Computed values

crystal, case, theory, remark, "E_t − E_v (+2/0), In0.5Ga0.5As [eV]", "E_t − E_v (+1/0), In0.5Ga0.5As [eV]"
normal As-As bond with an extra Cl atom near the Al2O3/In0.5Ga0.5As(001) interface with As termination, "at a depth of 1.2 Å in In0.5Ga0.5As, measured from interface 1 between its upper As-terminated (001) face and Al2O3", HISS, one site in one model; one charge is only metastable; the passivant doesn't stay bonded at the defect; includes a wider rearrangement of the stack; the same calculation in HSE06 missed its lab check, -0.33, -0.56